Relaxed structures from a DFT study of CH3 adsorbed on Mo(110) precovered with 2.3 (EtCp) per nm²

They can include metastable forms and reference structures, such as a clean host or a free molecule. Learned potentials proposed many of the starting structures, and made any amorphous part.

A slab (C29H39Mo100), relaxed in rev-vdW-DF2 with the first 50 atoms held:
168
Lattice="13.6343 0 0 -4.5448 12.8545 0 0 0 25" pbc="T T F"
Mo 0 0 6
Mo 2.727 0 6
Mo 5.454 0 6
Mo 8.181 0 6
Mo 10.907 0 6
Mo -0.909 2.571 6
Mo 1.818 2.571 6
Mo 4.545 2.571 6
Mo 7.272 2.571 6
Mo 9.998 2.571 6
Mo -1.818 5.142 6
Mo 0.909 5.142 6
Mo 3.636 5.142 6
Mo 6.363 5.142 6
Mo 9.089 5.142 6
Mo -2.727 7.713 6
Mo 0 7.713 6
Mo 2.727 7.713 6
Mo 5.454 7.713 6
Mo 8.181 7.713 6
Mo -3.636 10.284 6
Mo -0.909 10.284 6
Mo 1.818 10.284 6
Mo 4.545 10.284 6
Mo 7.272 10.284 6
Mo 0.909 1.286 8.226
Mo 3.636 1.286 8.226
Mo 6.363 1.286 8.226
Mo 9.089 1.286 8.226
Mo 11.816 1.286 8.226
Mo 0 3.856 8.226
Mo 2.727 3.856 8.226
Mo 5.454 3.856 8.226
Mo 8.181 3.856 8.226
Mo 10.907 3.856 8.226
Mo -0.909 6.427 8.226
Mo 1.818 6.427 8.226
Mo 4.545 6.427 8.226
Mo 7.272 6.427 8.226
Mo 9.999 6.427 8.226
Mo -1.818 8.998 8.226
Mo 0.909 8.998 8.226
Mo 3.636 8.998 8.226
Mo 6.363 8.998 8.226
Mo 9.089 8.998 8.226
Mo -2.727 11.569 8.226
Mo 0 11.569 8.226
Mo 2.727 11.569 8.226
Mo 5.454 11.569 8.226
Mo 8.181 11.569 8.226
Mo 0.009 0.01 10.443
Mo -0.911 2.588 10.433
Mo 4.554 2.555 10.406
Mo -1.808 5.137 10.423
Mo 0.9 5.149 10.439
Mo 3.625 5.12 10.439
Mo 6.361 5.115 10.441
Mo 8.189 7.719 10.418
Mo 4.547 10.282 10.422
Mo 9.972 10.287 10.45
Mo -1.816 12.832 10.438
Mo 5.443 0.009 10.469
Mo 10.922 0.022 10.452
Mo 7.294 2.542 10.468
Mo 1.816 2.566 10.478
Mo 9.99 2.579 10.472
Mo 9.09 5.143 10.485
Mo -2.7 7.705 10.472
Mo 0.026 7.717 10.453
Mo 2.751 7.697 10.457
Mo 5.476 7.708 10.472
Mo -0.941 10.272 10.451
Mo 1.802 10.292 10.482
Mo 7.254 10.299 10.474
Mo 3.654 12.834 10.474
Mo 6.359 8.985 12.547
Mo 9.108 9.019 12.541
Mo 6.38 1.205 12.594
Mo 11.818 1.232 12.593
Mo 0.925 1.273 12.571
Mo 2.717 3.911 12.57
Mo 5.489 3.86 12.578
Mo 1.89 6.44 12.601
Mo 9.984 6.489 12.556
Mo 3.639 8.941 12.575
Mo -1.781 8.991 12.584
Mo 0.907 8.986 12.609
Mo 2.725 11.534 12.572
Mo -2.712 11.623 12.648
Mo 9.13 1.28 12.712
Mo 3.658 1.353 12.67
Mo 8.137 3.823 12.712
Mo 0.026 3.867 12.656
Mo 10.94 3.901 12.679
Mo 4.621 6.337 12.691
Mo -0.9 6.424 12.713
Mo 7.322 6.467 12.725
Mo 5.418 11.519 12.716
Mo 8.17 11.594 12.705
Mo -0.002 11.514 12.771
C 2.147 8.13 14.338
C 2.393 0.317 14.503
C 11.111 5.726 14.536
C 11.974 0.059 14.626
C 4.755 0.407 14.568
C 10.774 0.971 14.632
C 6.562 4.119 14.623
C 5.313 4.965 14.621
C -1.603 11.755 14.645
C 9.588 0.094 14.726
C -1.179 3.838 14.745
C -0.318 5.033 14.722
C 7.702 5.071 14.732
C 5.765 6.37 14.725
H 2.132 7.068 14.72
H 3.15 8.527 14.673
C 6.887 11.527 14.715
C 3.54 1.252 14.77
C 11.058 4.267 14.802
C -1.157 6.244 14.84
H 10.255 6.357 14.848
C 7.207 6.429 14.937
C 5.442 11.568 14.945
C -0.139 11.847 14.866
H 1.465 0.569 15.045
H 5.72 0.793 14.957
H 1.403 8.684 14.953
H -1.166 9.064 14.983
H 8.636 0.458 15.131
H 2.414 3.832 15.131
H 2.725 10.905 15.118
H -0.852 2.901 15.199
H 6.569 3.218 15.246
H 4.463 4.641 15.224
H 8.644 4.771 15.197
H 0.665 5.028 15.193
H 5.138 7.15 15.176
H 7.469 10.716 15.168
H -2.159 11.009 15.22
H 12.818 0.338 15.268
H 10.814 1.862 15.261
H 10.34 3.808 15.487
H 8.872 7.626 15.615
H 4.894 9.596 15.596
H 0.374 11.272 15.64
H 7.306 8.416 15.701
H -2.679 8.461 15.733
C 7.814 7.448 15.869
C -1.589 8.54 15.869
C 4.743 10.643 15.915
C 3.528 2.164 15.974
H 1.405 2.683 16.028
H 4.497 2.689 16.018
C 2.391 3.172 16.023
C -0.923 7.18 16.004
H 0.163 7.312 16.141
C 3.256 10.93 16.093
H 3.085 11.919 16.545
H -1.4 9.181 16.745
H 2.783 10.177 16.741
H 3.49 1.53 16.885
H 2.457 3.812 16.917
H -1.286 6.682 16.928
H 5.243 10.74 16.901
C 7.688 7.039 17.343
H 8.228 6.099 17.536
H 6.634 6.883 17.619
H 8.106 7.812 18.005

A slab (C29H39Mo100), relaxed in rev-vdW-DF2 with the first 50 atoms held:
168
Lattice="13.6343 0 0 -4.5448 12.8545 0 0 0 25" pbc="T T F"
Mo 0 0 6
Mo 2.727 0 6
Mo 5.454 0 6
Mo 8.181 0 6
Mo 10.907 0 6
Mo -0.909 2.571 6
Mo 1.818 2.571 6
Mo 4.545 2.571 6
Mo 7.272 2.571 6
Mo 9.998 2.571 6
Mo -1.818 5.142 6
Mo 0.909 5.142 6
Mo 3.636 5.142 6
Mo 6.363 5.142 6
Mo 9.089 5.142 6
Mo -2.727 7.713 6
Mo 0 7.713 6
Mo 2.727 7.713 6
Mo 5.454 7.713 6
Mo 8.181 7.713 6
Mo -3.636 10.284 6
Mo -0.909 10.284 6
Mo 1.818 10.284 6
Mo 4.545 10.284 6
Mo 7.272 10.284 6
Mo 0.909 1.286 8.226
Mo 3.636 1.286 8.226
Mo 6.363 1.286 8.226
Mo 9.089 1.286 8.226
Mo 11.816 1.286 8.226
Mo 0 3.856 8.226
Mo 2.727 3.856 8.226
Mo 5.454 3.856 8.226
Mo 8.181 3.856 8.226
Mo 10.907 3.856 8.226
Mo -0.909 6.427 8.226
Mo 1.818 6.427 8.226
Mo 4.545 6.427 8.226
Mo 7.272 6.427 8.226
Mo 9.999 6.427 8.226
Mo -1.818 8.998 8.226
Mo 0.909 8.998 8.226
Mo 3.636 8.998 8.226
Mo 6.363 8.998 8.226
Mo 9.089 8.998 8.226
Mo -2.727 11.569 8.226
Mo 0 11.569 8.226
Mo 2.727 11.569 8.226
Mo 5.454 11.569 8.226
Mo 8.181 11.569 8.226
Mo 4.541 2.573 10.401
Mo -1.807 5.133 10.423
Mo 3.622 5.129 10.442
Mo 6.361 5.119 10.438
Mo 0.897 5.155 10.447
Mo 8.185 7.722 10.416
Mo 4.545 10.28 10.426
Mo 9.976 10.286 10.45
Mo -4.543 12.847 10.438
Mo -1.843 12.852 10.44
Mo 5.436 -0.001 10.459
Mo 10.914 0.024 10.451
Mo 7.289 2.544 10.459
Mo -0.894 2.571 10.451
Mo 1.824 2.583 10.474
Mo 9.988 2.581 10.465
Mo 9.091 5.144 10.482
Mo -2.701 7.714 10.469
Mo 0.019 7.723 10.465
Mo 2.745 7.696 10.464
Mo 5.472 7.707 10.472
Mo -0.919 10.288 10.468
Mo 1.818 10.28 10.466
Mo 7.245 10.295 10.468
Mo 3.648 12.834 10.463
Mo 6.348 8.973 12.547
Mo 9.109 9.03 12.539
Mo 6.41 1.246 12.577
Mo 11.779 1.247 12.598
Mo 2.7 3.873 12.585
Mo 5.507 3.858 12.573
Mo 1.882 6.443 12.605
Mo 9.988 6.504 12.554
Mo 3.622 8.947 12.575
Mo -1.808 9.029 12.607
Mo 0.888 9.016 12.623
Mo -2.716 11.636 12.641
Mo -0.009 11.558 12.621
Mo 2.67 11.57 12.568
Mo 0.907 1.316 12.719
Mo 3.725 1.32 12.651
Mo 9.115 1.267 12.713
Mo -0.022 3.888 12.663
Mo 8.147 3.85 12.714
Mo 10.921 3.892 12.675
Mo 4.596 6.321 12.684
Mo -0.918 6.435 12.725
Mo 7.31 6.474 12.716
Mo 5.399 11.505 12.713
Mo 8.12 11.586 12.667
C 2.129 8.139 14.336
C 2.507 2.084 14.537
C 11.1 5.788 14.548
C -1.408 12.658 14.502
C 11.894 0.087 14.619
C 10.655 0.942 14.629
C 6.576 4.131 14.618
C 5.305 4.945 14.622
C -2.926 12.749 14.635
C 9.512 0.001 14.737
C -1.235 3.867 14.742
C -0.348 5.046 14.739
C 7.693 5.111 14.728
C 5.724 6.36 14.728
H 2.106 7.076 14.718
H 3.132 8.528 14.675
C 6.883 11.536 14.69
C 3.678 1.187 14.756
C 1.267 1.325 14.817
C 11.012 4.325 14.793
H 2.573 3.122 14.924
C -1.163 6.277 14.861
H 10.255 6.436 14.858
C 7.163 6.455 14.932
C 5.446 11.497 14.942
H 1.389 8.698 14.952
H -1.254 9.143 15.012
H -0.884 11.848 15.04
H 7.51 10.744 15.12
H 8.554 0.31 15.164
H 6.484 0.923 15.152
H -0.936 2.923 15.198
H 6.609 3.232 15.239
H 4.46 4.597 15.224
H 8.635 4.834 15.204
H 0.642 5.009 15.203
H 5.077 7.126 15.174
H -3.473 12.011 15.234
H 12.721 0.392 15.261
H 10.662 1.832 15.265
H 2.76 10.829 15.347
H 10.295 3.876 15.486
H 4.962 9.474 15.475
H 0.572 1.656 15.595
H 8.817 7.667 15.603
H 7.25 8.454 15.669
H -2.715 8.472 15.801
C 7.758 7.491 15.853
C -1.624 8.579 15.9
C 4.844 10.49 15.896
C 5.844 0.701 16.032
C 4.539 1.474 15.962
H 4.74 2.557 15.994
C -0.917 7.234 16.008
H 1.128 12.47 16.026
H 0.169 7.391 16.116
C 3.388 10.748 16.255
H -1.424 9.213 16.779
H 5.447 10.504 16.827
H 3.283 11.682 16.824
H 6.412 0.956 16.94
H 3.94 1.252 16.87
H -1.242 6.734 16.945
H 2.981 9.931 16.869
C 7.622 7.105 17.333
H 8.159 6.167 17.544
H 6.566 6.956 17.605
H 8.037 7.889 17.985

A slab (C29H39Mo100), relaxed in rev-vdW-DF2 with the first 50 atoms held:
168
Lattice="13.6343 0 0 -4.5448 12.8545 0 0 0 25" pbc="T T F"
Mo 0 0 6
Mo 2.727 0 6
Mo 5.454 0 6
Mo 8.181 0 6
Mo 10.907 0 6
Mo -0.909 2.571 6
Mo 1.818 2.571 6
Mo 4.545 2.571 6
Mo 7.272 2.571 6
Mo 9.998 2.571 6
Mo -1.818 5.142 6
Mo 0.909 5.142 6
Mo 3.636 5.142 6
Mo 6.363 5.142 6
Mo 9.089 5.142 6
Mo -2.727 7.713 6
Mo 0 7.713 6
Mo 2.727 7.713 6
Mo 5.454 7.713 6
Mo 8.181 7.713 6
Mo -3.636 10.284 6
Mo -0.909 10.284 6
Mo 1.818 10.284 6
Mo 4.545 10.284 6
Mo 7.272 10.284 6
Mo 0.909 1.286 8.226
Mo 3.636 1.286 8.226
Mo 6.363 1.286 8.226
Mo 9.089 1.286 8.226
Mo 11.816 1.286 8.226
Mo 0 3.856 8.226
Mo 2.727 3.856 8.226
Mo 5.454 3.856 8.226
Mo 8.181 3.856 8.226
Mo 10.907 3.856 8.226
Mo -0.909 6.427 8.226
Mo 1.818 6.427 8.226
Mo 4.545 6.427 8.226
Mo 7.272 6.427 8.226
Mo 9.999 6.427 8.226
Mo -1.818 8.998 8.226
Mo 0.909 8.998 8.226
Mo 3.636 8.998 8.226
Mo 6.363 8.998 8.226
Mo 9.089 8.998 8.226
Mo -2.727 11.569 8.226
Mo 0 11.569 8.226
Mo 2.727 11.569 8.226
Mo 5.454 11.569 8.226
Mo 8.181 11.569 8.226
Mo 2.738 -0.001 10.424
Mo 5.448 0.007 10.439
Mo -0.903 2.579 10.415
Mo 4.574 2.576 10.447
Mo 0.879 5.148 10.448
Mo 9.093 5.141 10.42
Mo -2.711 7.736 10.45
Mo 0.01 7.724 10.446
Mo 2.729 7.689 10.443
Mo -0.91 10.306 10.439
Mo 4.551 10.265 10.409
Mo 3.624 12.831 10.441
Mo 6.359 12.826 10.441
Mo 13.632 -0.001 10.483
Mo 1.841 2.568 10.465
Mo 7.296 2.553 10.456
Mo 10.021 2.565 10.472
Mo 3.605 5.129 10.451
Mo 6.352 5.149 10.48
Mo 11.798 5.157 10.473
Mo 5.445 7.72 10.469
Mo 8.201 7.693 10.475
Mo 1.814 10.28 10.482
Mo 7.293 10.254 10.469
Mo 9.991 10.293 10.473
Mo 0.881 1.351 12.548
Mo 10.905 3.841 12.546
Mo 0.022 3.878 12.545
Mo 6.434 1.299 12.605
Mo 2.759 3.847 12.567
Mo 5.447 3.845 12.608
Mo 8.187 3.798 12.573
Mo 7.275 6.39 12.572
Mo -1.814 8.949 12.594
Mo 6.374 8.913 12.595
Mo 0.919 8.981 12.576
Mo 2.71 11.621 12.573
Mo 5.484 11.569 12.579
Mo 9.161 1.192 12.692
Mo 3.64 1.288 12.688
Mo 11.863 1.322 12.727
Mo 9.966 6.381 12.718
Mo -0.92 6.451 12.704
Mo 1.837 6.481 12.653
Mo 9.131 8.996 12.713
Mo 3.654 9.056 12.673
Mo 8.135 11.533 12.71
Mo -2.69 11.623 12.684
Mo 0.024 11.591 12.669
Mo 4.549 6.359 12.766
C 6.703 2.999 14.334
C 1.976 0.578 14.523
C 2.388 7.957 14.528
C 2.977 6.55 14.647
C -1.645 7.77 14.627
C 4.752 8.104 14.569
C -2.838 8.689 14.636
C 6.553 11.823 14.625
C 5.306 12.671 14.624
C 10.307 1.222 14.727
H 6.673 1.951 14.746
H 7.708 3.397 14.665
C -2.195 6.387 14.715
C 9.605 7.82 14.727
C 7.696 12.771 14.736
C 4.204 -0.001 14.774
H 1.093 1.186 14.813
C 3.309 1.166 14.819
C 3.518 8.919 14.778
C -1.143 11.621 14.776
C -2.563 11.981 14.807
C 11.749 1.276 14.941
H 5.961 3.583 14.926
C 9.995 6.436 14.945
C 4.438 6.681 14.861
H 5.709 8.509 14.957
H 7.281 5.77 15.114
H 1.466 8.183 15.087
H 8.654 8.189 15.131
H 2.354 11.493 15.138
H 5.193 0.037 15.232
H 9.682 2.003 15.178
H -1.618 5.572 15.167
H 2.454 5.769 15.213
H -0.781 10.696 15.232
H 6.558 10.92 15.245
H 4.454 12.348 15.225
H 8.635 12.465 15.202
H -0.796 8.044 15.264
H -2.79 9.58 15.266
H -3.269 11.502 15.492
H -0.217 2.476 15.627
H 2.776 3.104 15.556
H 9.447 4.467 15.603
H 4.969 6.114 15.628
H 11.85 3.261 15.71
C 3.427 2.258 15.857
C 12.359 2.294 15.876
H 4.454 2.653 15.874
C 9.295 5.515 15.917
C 3.496 9.838 15.977
H 1.367 10.329 16.042
H 4.458 10.377 16.012
C 2.347 10.833 16.03
C 7.808 5.802 16.091
H 7.634 6.794 16.535
H 7.333 5.053 16.744
H 9.792 5.617 16.904
H 3.471 9.21 16.893
H 2.41 11.471 16.926
H 1.997 1.421 17.287
C 3.037 1.781 17.264
C 12.228 1.879 17.348
H 12.76 0.935 17.539
H 3.685 0.952 17.589
H 11.172 1.73 17.623
H 3.131 2.596 17.999
H 12.65 2.647 18.014
